Simulation summary

Task: estimate the PET-OMat-S+D3(BJ) (machine-learned potential) result for Zn<sub>7</sub>CaS<sub>5</sub>Se<sub>3</sub> (space group P3m1, #156) (remark: without LO-TO splitting).
Answer: ω<sub>max</sub>(Γ) 344 cm-1